Formula, Symmetry, System, Theory, Remark, Result
VHfS2Se2, P-3m1, -, LDA, -, volume 19.3 Å³ per atom
rubidium gallium bismuth hydride RbGaBiH, P3m1, -, r2SCAN, -, lattice constant a 4.513 Å; lattice constant c 6.312 Å; density 5.447 g/cm³; mean distance to the nearest neighbour 2.200 Å
MgAl3, I4/mmm, on the lattice of VAl3, r2SCAN, -, elastic constant C13 96.04 GPa; elastic constant C33 218.6 GPa; elastic constant C44 71.89 GPa; Poisson's ratio (Hill average) 0.295; longitudinal speed of sound in a polycrystal 8.976 km/s; transverse speed of sound in a polycrystal 4.838 km/s
hafnium zirconium vanadium nitride HfZr2VN4, C2, NM calculation, r²SCAN+rVV10, -, density of states within about 0.4 eV of the Fermi level 0.450 states/eV per atom
Nb2SbO7F, Cmmm, "+3% (001) biaxial strain, out-of-plane dimension fixed", HSE06, -, mean distance to the nearest neighbour 1.985 Å; shortest distance from F to its first shell of neighbours 2.183 Å; longest distance from F to its first shell of neighbours 2.183 Å
neodymium iridium arsenide NdIrAs, I41md, -, SevenNet-l3i5 (machine-learned potential), -, bulk modulus 117 GPa
strontium calcium zirconium oxide Sr2CaZr3O9, Pm, -, PBEsol, doubtful, hole mass (harmonic mean over directions) 3.063 m_e
Bi7O5F11, C2, -, r2SCAN, doubtful, hole mass (harmonic mean over directions) 5.499 m_e
NiIr2Cu21, P2/m, -, HSE12, -, calculated band gap 0.00 eV
Rb2KHoF6, I4/m, -, SevenNet-l3i5 (machine-learned potential), -, lowest optical phonon at the zone centre (negative if imaginary) -49.19 cm⁻¹
Al4B2N4AsP, Cm, -, r2SCAN, -, mean electron mass 0.32 electron masses
WSSe, P3m1, P3m1 order with 33% unlike pairs, r²SCAN+D3(BJ), -, volume 19.2 Å³ per atom